Calculated properties

amorphous InGaZnO4 of low density (5.53 g/cm³), Ga atom (with a share of the trapped electrons; neighbours O at 1.88, 1.91 and 1.93 Å; nearest metal In at 2.62 Å; 3.0 Å from the defect) at interstitial H (charge -1; as a hydroxyl; nearest metals Ga at 2.6 Å, Ga at 2.7 Å, Zn at 2.8 Å, In at 2.9 Å and In at 3.0 Å) | LAK ΔSCF on r2SCAN geometries (remark: not checked against measurements; a learned potential made the glass; metals trap two of the electrons, and in HSE06 such forms are almost never as stable as charge +1; includes a lasting rearrangement of the glass; without the cell's charged background, about 0.2 eV higher per unit of positive charge) | Ga 2p core-level binding energy shift relative to the Ga average in the defect-free film -0.31 eV